Computed values

- near-interfacial H_i defect in the Al2O3-on-4H-SiC(0001) structure, 4.9 Å into the amorphous Al2O3 from interface 1, the Si face, (0001), of 4H-SiC against Al2O3, bonded to 1 O at charge +1, bonded to 2 Al at charge -1: HISS (remark: one site in one model; one charge is only metastable; the same calculation in HSE06 missed its lab check) transition level above valence band of 4H-SiC (+1/0) 4.02 eV
- amorphous indium gallium oxide with an atomic In:Ga ratio of 1:1, O atom (neighbours In at 2.08 Å (which has 5 O), In at 2.14 Å (6 O), In at 2.18 Å (6 O)), undefected host, quenched structure no. 1: HSE06 ΔSCF on r²SCAN geometries (remark: not checked against measurements; a learned potential made the glass) core-level O 1s binding-energy shift (relative to its element's mean in the defect-free film) -0.89 eV
- amorphous Ga-Zn oxide (Ga:Zn = 1:1), O vacancy (charge +1; the missing O was bonded to 1 Ga and 2 Zn; nearest metals Ga at 1.6 Å, Zn at 1.6 Å, Zn at 2.5 Å, Ga at 3.3 Å and Ga at 3.3 Å): HSE (remark: not checked against measurements; a learned potential made the glass) energy relative to the mean of the two neighbouring charge states (positive if this form is never stable) 0.92 eV
- amorphous In-Ga-Zn oxide (In:Ga:Zn = 1:2:1), O atom (bonded to 2 In, 1 Ga and 1 Zn at 1.89 to 2.32 Å), defect-free, quenched sample 4: HSE06 on r²SCAN geometries (remark: such values missed their lab check; a learned potential made the glass) quadrupole coupling C_Q of ¹⁷O -3.98 MHz
- Si, substitutional Pd dopant (Pd_{Si}), charge -1, spin 1/2, about C1 symmetry, nucleus: Si with 3 Si at 2.34 to 2.38 Å and 1 Pd at 2.36 Å, 2.36 Å from the atom with the most spin: PBEsol on HSE06 geometries (remark: not the lowest state that a search found; the ground state is unsure) net spin on the atom (in its Voronoi cell) 0.106 electrons
- monoclinic HfO2, Ir interstitial (Ir_{i}), spin magnetic moments of 1 and 0 μB in charge states +2 and +1, respectively: r²SCAN (remark: the host also self-traps holes; such barriers missed their lab check, and real ones can be far lower) Marcus capture barrier (hole capture at charge +1) 0.14 eV
- the reaction Si2H6* + Cl* → SiH3SiH2* + HCl* on Mo/Si-terminated tetragonal MoSi2(110): RPBE//rev-vdW-DF2 (remark: not checked against measurements; an adsorbate has partly split) reaction energy (each species adsorbed separately) 0.91 eV
- single Cu adatom on the Ru_0.75Au_0.25 top layer of Ru(0001): GGA-PBEsol (remark: the same calculation in r2SCAN+rVV10 missed its lab check on metal adatoms; the added element's arrangement is assumed) adsorption energy from the free atom (negative if bound) -3.521 eV
- uncovered Mo(110) surface, reaction BCl3 → BCl2* + Cl* (dissociative adsorption), lateral cell area of 1.12 nm²: RPBE//r²SCAN+rVV10 (remark: r2SCAN+rVV10 missed its lab check on barriers) activation barrier (from the adsorbed state) 0.11 eV, transition-state energy (relative to the separated reactants) -0.85 eV, reverse barrier 0.93 eV
- near-interface regular Si-Si bond in SiO2 on Si(001), 0.2 Å into the amorphous SiO2 from interface 2, total charge 0, reaction: Si-Si + H2 → Si-H + H-Si: HISS + transition-state theory with a kT/h prefactor (remark: one path at one site in one model; a route with other bond changes is lower; not checked against measurements) log10 of the zero-point-corrected forward rate per second (at 125 °C) -21.1, log10 of the zero-point-corrected forward rate per second (at 400 °C) -7.0, log10 of the zero-point-corrected reverse rate per second (at 125 °C) -15.9, log10 of the zero-point-corrected reverse rate per second (at 400 °C) -3.9
- the gas-phase dissociation C2H3Cl → C2H3 + Cl, parent molecule: chloroethylene: r²SCAN-D4//ωB97X-D3(BJ) (remark: not checked against measurements) bond dissociation energy at 0 K 3.91 eV
- cyclo-C(CH3)(O)CHCHCHCH_ads at the Pt(111) surface: RPBE//rev-vdW-DF2 (remark: the same calculation in rev-vdW-DF2 missed its lab check) formation energy (against CH4(g), H2O(g) and H2(g)) 8.22 eV
- thermal ALD of IrSi on Si-terminated IrSi(011) (axes b < a < c) from IrF6, then Si2H6, doses: 10 Pa for 2 s then 100 Pa for 10 s, with 5 s purges: a mean-field microkinetic model on rev-vdW-DF2 (worse than guessing on published processes) (remark: this model missed its lab check; saturation is unsure, as dense layers rebuild the surface; by-products leave only because the model's crowding weakens their binding; self-limited growth, off the film's composition; the amount may depend on the film's assumed reach) net Ir growth per cycle (400 °C) 17 atoms/nm², net Si growth per cycle (400 °C) 28 atoms/nm²
- amorphous indium zinc oxide with an atomic In:Zn ratio of 1:2, O atom (of those within 4 Å) whose 1s level changes most at interstitial H (charge -1): HSE06 ΔSCF on r²SCAN geometries (remark: not checked against measurements; a learned potential made the glass; some sites may ionize in a larger cell; some sites aren't minima in HSE06; some sites include a lasting rearrangement of the glass; most sites probably have a lower form) scatter (1σ) of the core-level O 1s binding-energy shift (over 8 sites) 0.30 eV
- amorphous InGaZnO4 with a low mass density of 5.24 g cm⁻³, O atom (bonded to 1 In, 2 Ga and 1 Zn; 3.91 Å from the defect) at an O vacancy (charge 0; the missing O was bonded to 2 In and 2 Zn; nearest metals In at 2.1 Å, In at 2.1 Å, Zn at 2.5 Å, Zn at 2.6 Å and Ga at 3.7 Å): HSE06 on r²SCAN geometries (remark: such values missed their lab check; a learned potential made the glass; includes a lasting rearrangement of the glass) quadrupole coupling C_Q of ¹⁷O -2.95 MHz
- the aqueous equilibrium [Zn(H2O)6]²⁺ + C2H3O3⁻ ⇌ [Zn(C2H3O3)(H2O)4]⁺ + 2 H2O, ligand, in any protonation state: glycolate: ωB97M-V/SMD//B3LYP-D4 with no outer waters (remark: this method missed its lab check; the method's mean absolute error on like measurements is 8.1 log units) log10 of the binding constant at 25 °C 5.6, standard Gibbs energy of reaction at 25 °C -32.2 kJ/mol